Simulation summary

ordered Cd₀.₅Zn₀.₅O in Pna2₁, (100) facet, 11.8 Å thick film by HSE06 → mean distance to the closest neighbouring atom 1.978 angstrom, distance between the top and bottom atomic planes of the slab 9.975 angstrom, minimum nearest-neighbour distance 1.845 angstrom
Ir2B3 in P63/mmc, (10-10) surface, 5.4 Å film by vdW-DF2 → theoretical E_gap 0.00 eV
La₃P₂ in R3̄m, (112̄0) facet, 6.2 Å thick film by HSE06 → workfunction 2.80 eV
RhPt₂ in I4₁/amd, (001) facet, 5.8 Å thick film by HSE06 → DOS near EF (about ±0.2 eV) 1.163 states/eV per atom